Calculated properties

## La₂SnSe (I4₁/amd)
DFT-HSE06 results
MFP below which phonons contribute 50% of κ_lat at 300 K (HSE06, BTE): 42.6 nm
τ_4ph⁻¹/τ_tot⁻¹ for heat-carrying phonons at T = 300 K (HSE06, Boltzmann equation): 15.2 %

## GaZrSe (P4/nmm)
DFT-HSE06 results
MFP below which phonons contribute 50% of κ_lat at 300 K (HSE06, BTE): 19.6 nm
τ_4ph⁻¹/τ_tot⁻¹ for heat-carrying phonons at T = 300 K (HSE06, Boltzmann equation): 11.0 %

## MgVO₃ (Cmcm)
DFT-HSE06 results
MFP below which phonons contribute 50% of κ_lat at 300 K (HSE06, BTE): 80.3 nm
τ_4ph⁻¹/τ_tot⁻¹ for heat-carrying phonons at T = 300 K (HSE06, Boltzmann equation): 19.8 %

## Zn₄MnSe₄S (Imm2)
DFT-HSE06 results
MFP below which phonons contribute 50% of κ_lat at 300 K (HSE06, BTE): 196.7 nm
τ_4ph⁻¹/τ_tot⁻¹ for heat-carrying phonons at T = 300 K (HSE06, Boltzmann equation): 13.7 %

## Sr₂CuF₆ (Cmce)
DFT-HSE06 results
MFP below which phonons contribute 50% of κ_lat at 300 K (HSE06, BTE): 20.0 nm
τ_4ph⁻¹/τ_tot⁻¹ for heat-carrying phonons at T = 300 K (HSE06, Boltzmann equation): 14.7 %

## V₈O (P4₂/mnm)
DFT-HSE06 results
MFP below which phonons contribute 50% of κ_lat at 300 K (HSE06, BTE): 38.5 nm
τ_4ph⁻¹/τ_tot⁻¹ for heat-carrying phonons at T = 300 K (HSE06, Boltzmann equation): 3.8 %

## CuCo4InTe8 (F-43m)
DFT-HSE06 results
MFP below which phonons contribute 50% of κ_lat at 300 K (HSE06, BTE): 99.4 nm
τ_4ph⁻¹/τ_tot⁻¹ for heat-carrying phonons at T = 300 K (HSE06, Boltzmann equation): 5.9 %

## La₄Si₃ (I-43d)
DFT-HSE06 results
MFP below which phonons contribute 50% of κ_lat at 300 K (HSE06, BTE): 40.3 nm
τ_4ph⁻¹/τ_tot⁻¹ for heat-carrying phonons at T = 300 K (HSE06, Boltzmann equation): 5.3 %

## sarcopside-type Ni₃(PO₄)₂
DFT-HSE06 results
MFP below which phonons contribute 50% of κ_lat at 300 K (HSE06, BTE): 37.3 nm
τ_4ph⁻¹/τ_tot⁻¹ for heat-carrying phonons at T = 300 K (HSE06, Boltzmann equation): 4.2 %

## jimboite (Mn₃(BO₃)₂)
DFT-HSE06 results
MFP below which phonons contribute 50% of κ_lat at 300 K (HSE06, BTE): 16.7 nm
τ_4ph⁻¹/τ_tot⁻¹ for heat-carrying phonons at T = 300 K (HSE06, Boltzmann equation): 7.2 %

## Gd₆MnPo₂ (P-62m)
DFT-HSE06 results
MFP below which phonons contribute 50% of κ_lat at 300 K (HSE06, BTE): 11.2 nm
τ_4ph⁻¹/τ_tot⁻¹ for heat-carrying phonons at T = 300 K (HSE06, Boltzmann equation): 7.4 %

## monoclinic NaNiO₂
DFT-HSE06 results
MFP below which phonons contribute 50% of κ_lat at 300 K (HSE06, BTE): 18.1 nm
τ_4ph⁻¹/τ_tot⁻¹ for heat-carrying phonons at T = 300 K (HSE06, Boltzmann equation): 9.6 %
increase in lattice thermal conductivity on isotopic purification at 300 K (HSE06): 1.6 %

## Ba3FeNb2O9 (P-3m1)
DFT-HSE06 results
MFP below which phonons contribute 50% of κ_lat at 300 K (HSE06, BTE): 21.3 nm
τ_4ph⁻¹/τ_tot⁻¹ for heat-carrying phonons at T = 300 K (HSE06, Boltzmann equation): 3.5 %

## Ca3Sn2N2 (I4/mmm)
DFT-HSE06 results
MFP below which phonons contribute 50% of κ_lat at 300 K (HSE06, BTE): 10.1 nm
τ_4ph⁻¹/τ_tot⁻¹ for heat-carrying phonons at T = 300 K (HSE06, Boltzmann equation): 17.4 %

## KNiGaF6 (P312)
DFT-HSE06 results
MFP below which phonons contribute 50% of κ_lat at 300 K (HSE06, BTE): 12.2 nm
τ_4ph⁻¹/τ_tot⁻¹ for heat-carrying phonons at T = 300 K (HSE06, Boltzmann equation): 12.7 %

## Ca5V3O13 (P63/m)
DFT-HSE06 results
MFP below which phonons contribute 50% of κ_lat at 300 K (HSE06, BTE): 15.1 nm
τ_4ph⁻¹/τ_tot⁻¹ for heat-carrying phonons at T = 300 K (HSE06, Boltzmann equation): 16.0 %